Simulation summary

Formula, Symmetry, System, Theory, Remark, Result
HfTi2Sb, Cmcm, "(001) surface, 7.8 Å film", r2SCAN+SOC, -, density of states N(E) averaged over approximately EF ± 0.2 eV 1.221 states/eV per atom
SrIr4Ga2Ge4, -, "(001)-oriented film, slab thickness of about 9 Å, indexed in the ordered cell, Ge atoms nearest the surface replaced with Pb", optB88-vdW, -, density of states N(E) averaged over approximately EF ± 0.2 eV 0.396 states/eV per atom
Au3Ag5, #119, "(100) slab, 10.2 Å thick", PBEsol, -, density of states N(E) averaged over approximately EF ± 0.2 eV 0.252 states/eV per atom
Al2C, #194, -, OFR2, -, density of states N(E) averaged over approximately EF ± 0.2 eV 0.051 states/eV per atom
HfCoSi, #62, "(010) slab, 3.8 Å thick", PBEsol, -, density of states N(E) averaged over approximately EF ± 0.2 eV 1.014 states/eV per atom
Sr2Pt2In, #15, "(100) slab, 5.0 Å thick", AM05, doubtful, density of states N(E) averaged over approximately EF ± 0.2 eV 0.571 states/eV per atom
La5P4As, -, "(001) film, about 11 Å thick ({110} on the underlying cubic axes), with Sc for the outermost La", HSE06, -, density of states N(E) averaged over approximately EF ± 0.2 eV 0.380 states/eV per atom
MgGa2, I4/mmm, -, GAM, -, density of states N(E) averaged over approximately EF ± 0.2 eV 0.373 states/eV per atom; ⟨vF⟩ 12.55 10⁵ m/s; polycrystalline shear modulus in the Voigt-Reuss-Hill approximation 24.14 GPa; E_Hill 62.38 GPa; elastic constant C11 78.28 GPa; elastic constant C12 23.24 GPa
Y2PdAs2, #186, "(10-10) slab, 11.0 Å thick", HSE06, -, density of states N(E) averaged over approximately EF ± 0.2 eV 0.203 states/eV per atom
LaFe, #166, "(11-20) slab, 3.9 Å thick", HSE06, -, density of states N(E) averaged over approximately EF ± 0.2 eV 0.502 states/eV per atom; spin polarisation of the electronic states near the Fermi level -18.84 %
MnRh3Ga2, #164, -, r2SCAN, -, density of states N(E) averaged over approximately EF ± 0.2 eV 0.222 states/eV per atom; spin polarisation of the electronic states near the Fermi level 13.43 %; maximum atom-resolved spin moment 3.912 μB
HfTiCu, #123, "(110) slab, 8.6 Å thick", HISS, -, density of states N(E) averaged over approximately EF ± 0.2 eV 0.664 states/eV per atom
Ta3W4Cr, #123, "(110) slab, 11.1 Å thick", r2SCAN, -, density of states N(E) averaged over approximately EF ± 0.2 eV 0.680 states/eV per atom
TaMo3CN, Imm2, "(100) surface, 8.5 Å film", r2SCAN, -, density of states N(E) averaged over approximately EF ± 0.2 eV 0.546 states/eV per atom
ScZrAl, #107, -, PBEsol, -, density of states N(E) averaged over approximately EF ± 0.2 eV 0.777 states/eV per atom; ⟨vF⟩ 3.339 10⁵ m/s; polycrystalline shear modulus in the Voigt-Reuss-Hill approximation 46.54 GPa; E_Hill 118.8 GPa; elastic constant C11 147.8 GPa; elastic constant C12 35.03 GPa
SrNiCu2, R-3m, "(10-10) surface, 5.9 Å film", r2SCAN, doubtful, density of states N(E) averaged over approximately EF ± 0.2 eV 0.639 states/eV per atom
GdNiAl, P-62m, "(10-10) surface, 11.8 Å film", HISS, -, density of states N(E) averaged over approximately EF ± 0.2 eV 0.511 states/eV per atom; spin polarisation of the electronic states near the Fermi level 19.39 %; maximum atom-resolved spin moment 7.258 μB
Y2GaSi2, #71, "(100) slab, 6.0 Å thick", HISS, -, density of states N(E) averaged over approximately EF ± 0.2 eV 0.542 states/eV per atom
Ti3V2N4, #12, "(001) slab, 12.4 Å thick", r2SCAN+D3(BJ)-ATM, -, density of states N(E) averaged over approximately EF ± 0.2 eV 0.581 states/eV per atom
TaWS3Se, #6, "two-dimensional structure, 3L", LDA, -, density of states N(E) averaged over approximately EF ± 0.2 eV 0.404 states/eV per atom
Ti2Pt3, #63, "(001) slab, 9.2 Å thick", r2SCAN, -, density of states N(E) averaged over approximately EF ± 0.2 eV 0.616 states/eV per atom
MgAu8Al2, #12, "(110) slab, 7.7 Å thick", PBEsol, doubtful, density of states N(E) averaged over approximately EF ± 0.2 eV 0.294 states/eV per atom
Ni5CuAl4, P4/mmm, "(110) surface, 8.1 Å film", SOGGA, doubtful, density of states N(E) averaged over approximately EF ± 0.2 eV 0.539 states/eV per atom
ZrTaC2, #129, "(101) slab, 9.1 Å thick", HSE06, -, density of states N(E) averaged over approximately EF ± 0.2 eV 0.165 states/eV per atom
Sc5ZrIn4, #123, -, HSE12s, -, density of states N(E) averaged over approximately EF ± 0.2 eV 0.662 states/eV per atom
Cu2Ge, #129, "(100) slab, 9.2 Å thick", HISS, -, density of states N(E) averaged over approximately EF ± 0.2 eV 0.387 states/eV per atom
Cd4SnSe5, #139, "(100) slab, 6.0 Å thick", EV93, doubtful, density of states N(E) averaged over approximately EF ± 0.2 eV 0.283 states/eV per atom
Hf3Zr2C2N3, #107, "(110) slab, 9.1 Å thick", SOGGA, -, density of states N(E) averaged over approximately EF ± 0.2 eV 0.201 states/eV per atom
InAlTe2, R3m, -, BEEF-vdW, -, density of states N(E) averaged over approximately EF ± 0.2 eV 0.203 states/eV per atom; ⟨vF⟩ 5.510 10⁵ m/s
Ti2VSi3, #38, "(010) slab, 3.7 Å thick", TASK, -, density of states N(E) averaged over approximately EF ± 0.2 eV 0.705 states/eV per atom
BaZn2AsSb, P4/nmm, -, r2SCAN, -, density of states N(E) averaged over approximately EF ± 0.2 eV 0.231 states/eV per atom
Y2Ni2Se, R-3m, "(10-11) surface, 13.4 Å film", BEEF-vdW, -, density of states N(E) averaged over approximately EF ± 0.2 eV 0.846 states/eV per atom; spin polarisation of the electronic states near the Fermi level -1.39 %; maximum atom-resolved spin moment 0.076 μB